Calculated properties

r2SCAN+rVV10 run on a-Si₃N₄ slab terminated by NH₂ (4.3 nm⁻²) and NH (4.3 nm⁻²), reaction N-H* + HfCp(NMe2)3 → N-Hf(C5H5)(NMe2)2* + HNMe2 (HfCp(NMe2)3 = (cyclopentadienyl)tris(dimethylamido)hafnium) at a full inhibitor layer of benzenethiol (bound by PhSH + NH2* → C6H5S* + NH3; 3.4 per nm²), less one molecule per cell,, 1.16 nm² surface unit cell (remark: one patch of a glass that a learned potential made; the slab has a lower form) finished: shorter reacting H-N distance at the transition state = 1.10 angstrom, longer of the two H-N distances involved in the reaction at the transition state = 1.61 angstrom, shorter reacting Hf-N distance at the transition state = 2.20 angstrom, longer of the two Hf-N distances involved in the reaction at the transition state = 2.86 angstrom